Computed values

When La2Ni3InSi4 (space group P-4m2, #115) is calculated with r2SCAN meta-GGA, the density of states at the Fermi level is 0.36 per eV per atom.

When Zr3Fe2Rh (space group P4/mmm, #123) is calculated with r2SCAN meta-GGA, the shortest Zr–Fe bond length is 2.74 angstrom and the shortest Zr–Rh bond length is 2.84 angstrom.

When HgZn(SeCN)4 (space group I-4, #82) is calculated with HSE06 hybrid DFT, the theoretical electronic band gap is 3.30 eV.

We ran r2SCAN meta-GGA on Hf6PtAu (space group Pm-3, #200) and found that its imaginary part of the dielectric constant due to interband transitions at 0.5 eV is 59, its imaginary part of the dielectric constant due to interband transitions at 0.75 eV is 40, its imaginary part of the dielectric constant due to interband transitions at 1 eV is 34, its imaginary part of the dielectric constant due to interband transitions at 1.25 eV is 35, its imaginary part of the dielectric constant due to interband transitions at 1.5 eV is 34 and its imaginary part of the dielectric constant due to interband transitions at 2 eV is 36.

When Sr2IrSn8 (space group P4/mmm, #123) is calculated with r2SCAN meta-GGA, the density of states at the Fermi level is 0.24 per eV per atom.

When MgCr2HfS6 (space group R3, #146) is calculated with r²SCAN + spin-orbit coupling, the m_orb(Hf) for M ∥ c is -0.003 μB and the local orbital moment on Hf for spin quantisation along the a axis is -0.003 μB.

When CaMgIn2 (space group P4/mmm, #123) is calculated with r2SCAN meta-GGA, the wavelength of the dip in R(λ) is 510 nm and the reflectance at the dip minimum is 53 %.

We ran r2SCAN meta-GGA on LuAuIn (space group P-62m, #189) and found that its In NQCC (absolute value) is 123 MHz and its highest zero-field quadrupole resonance frequency of the In nuclei is 19.9 MHz.

When Sr2Ti6O13 (space group C2/m, #12) is calculated with r²SCAN+U shifted to the HSE06 gap, the theoretical absorption edge offset above Eg is 0.07 eV, the threshold energy for direct absorption of 10 per micrometer is 1.48 eV and the ideal PCE at 0.5 μm absorber thickness (direct transitions only) is 30.2 %.

When WPd6Cu (space group P4/mmm, #123) is calculated with r2SCAN meta-GGA, the hyperbolic spectral bandwidth Δ(ħω) is 0.00 eV and the average imaginary part of the interband relative permittivity (800–2500 nm) is 52.

We ran r2SCAN meta-GGA on Pd6Cu5In (space group Cmmm) and found that its Drude plasma energy ħΩ_p is 5.46 eV, its root-mean-square Fermi velocity is 8.70 ×10⁵ m/s, its ρλ is 14.7 ×10⁻¹⁶ Ω m², its lowest plasma frequency ωp is 5.35 eV, its maximum plasma frequency is 5.51 eV and its product of bulk resistivity and mean free path (ρ0λ) along the optimal axis is 14.5 ×10⁻¹⁶ Ω m².

We ran r2SCAN meta-GGA on MgAg5 (space group P-62m, #189) (remark: metallic, and in good metals electrons carry most of the heat) and found that its carrier thermal conductivity at 300 K according to the Wiedemann–Franz law is 220 W/m-K, its B/G is 3.20, its longitudinal speed of sound is 3.83 km/s, its sound velocity vT (shear mode) is 1.80 km/s, its vm is 2.02 km/s, its TD is 233 K and its lower limit of lattice thermal conductivity is 0.62 W/m-K.